Simulation summary

* monoclinic AgO, electrons: r2SCAN with spin–orbit coupling (remark: The undoped crystal's own electrons and holes change the coefficient by 10 μV/K or more up to 10¹⁹ per cm³ at 300 K, up to 10²⁰ at 600 K and up to 10²¹ at 900 K, and the second set's often at heavier doping and lower temperature too. Those values hang on the gap, and on giving electrons and holes the same relaxation time. r2SCAN usually makes a gap too narrow. HSE06 gives these bands a gap of 0.84 eV) S at carrier concentration 1e+18 cm⁻³ and T = 900 K -65 uV/K, S at carrier concentration 1e+19 cm⁻³ and T = 900 K -70 uV/K, S at carrier concentration 1e+20 cm⁻³ and T = 900 K -106 uV/K, S at carrier concentration 1e+21 cm⁻³ and T = 900 K -142 uV/K
* zirconium tin sulfide (ZrSnS3) [Pnma, No. 62]: r2SCAN with spin–orbit coupling (remark: The undoped crystal's own electrons and holes change the coefficient by 10 μV/K or more up to 10¹⁸ per cm³ at 900 K, and the second set's often at heavier doping and lower temperature too. Those values hang on the gap, and on giving electrons and holes the same relaxation time. r2SCAN usually makes a gap too narrow. HSE06 gives these bands a gap of 1.52 eV) intrinsic Seebeck coefficient at 600 K -99 uV/K, intrinsic Seebeck coefficient at 900 K -124 uV/K
* Cs3RbK2Bi2 intermetallic [P3m1, No. 156]: r2SCAN+rVV10 average vibrational frequency of the cesium atoms 47 cm⁻¹, average vibrational frequency of the rubidium atoms 53 cm⁻¹, average vibrational frequency of the potassium atoms 90 cm⁻¹, average vibrational frequency of the bismuth atoms 48 cm⁻¹
* Cd4TeSe2S [I-42m]: r2SCAN with spin–orbit coupling (remark: The undoped crystal's own electrons and holes change the coefficient by 10 μV/K or more up to 10¹⁸ per cm³ at 900 K, and the second set's often at heavier doping and lower temperature too. Those values hang on the gap, and on giving electrons and holes the same relaxation time. r2SCAN usually makes a gap too narrow. HSE06 gives these bands a gap of 1.43 eV) intrinsic Seebeck coefficient at 600 K with DOS scattering -847 uV/K, intrinsic Seebeck coefficient at 900 K with DOS scattering -558 uV/K
* MgInAlS4 [I-4]: DFT-r2SCAN Frohlich constant for electrons 0.962, polaron binding energy E_pol (electron) 39 meV, e⁻ polaron eff. mass 0.38 m_e, average ħω_LO 40 meV
* thallium hafnium fluoride (Tl3HfF7) [R3m, No. 160]: DFT-r2SCAN dNN(Hf–F) 2.04 Å, dNN(Tl–F) 2.70 Å
* Sr2ScSbO6 [P21/c, No. 14]: DFT-r2SCAN frequency of the strongest IR mode 624 cm⁻¹, IR intensity of the most intense mode 1084 km/mol, total infrared absorption intensity 9037 km/mol, highest polar LO phonon frequency 757 cm⁻¹
* TeSe2 [P21, No. 4]: r2SCAN+rVV10 and r2SCAN hole–LO-phonon Fröhlich coupling αh 0.459, h⁺ polaron binding energy 7.2 meV, hole effective mass including the polaron correction 0.37 m_e, average ħω_LO 16 meV
* La2NiCoO6 [R-3]: r2SCAN+U and HSE06 highest polar LO phonon frequency 652 cm⁻¹
* ZnInAsTe [R3m, No. 160]: r2SCAN+rVV10 average self-force constant of Zn 90 N/m, average self-force constant of In 128 N/m, average self-force constant of As 159 N/m, average self-force constant of Te 118 N/m
* lanthanum palladium scandium telluride (LaPdScTe3) [P21/m, No. 11], holes: HSE06 with spin–orbit coupling S at carrier concentration 1e+18 cm⁻³ and T = 900 K -17 uV/K, S at carrier concentration 1e+19 cm⁻³ and T = 900 K -10 uV/K, S at carrier concentration 1e+20 cm⁻³ and T = 900 K 50 uV/K, S at carrier concentration 1e+21 cm⁻³ and T = 900 K 31 uV/K
* Ga2TiO5 [Cmcm]: DFT-HSE06 optical dielectric constant 4.08, real part of the refractive index 2.02, birefringence δ 0.074, reflectance in the transparent region below the gap 0.114, electronic polarizability volume 10.7 Å³ per formula unit
* A-type Pr2O3: DFT-r2SCAN square root of the per-axis mean-square displacement (MSD) of Pr at 298 K 0.073 Å, square root of the per-axis mean-square displacement (MSD) of O at 298 K 0.092 Å
* NiAlS2 [I212121], at 300 K: DFT-r2SCAN 50% thermal conductivity accumulation frequency 45 cm⁻¹, 90% thermal conductivity accumulation frequency 114 cm⁻¹
* MnCu7 intermetallic [Fm-3m, No. 225]: DFT-r2SCAN average self-force constant of Mn 151 N/m, average self-force constant of Cu 108 N/m
* BaSr2AsN [P4/mmm, No. 123], holes: HSE06 with spin–orbit coupling largest ratio of power factor to scattering time at 300 K 9.1 ×10¹⁰ W/(m K² s), largest ratio of power factor to scattering time at 600 K 30 ×10¹⁰ W/(m K² s), largest ratio of power factor to scattering time at 900 K 54 ×10¹⁰ W/(m K² s)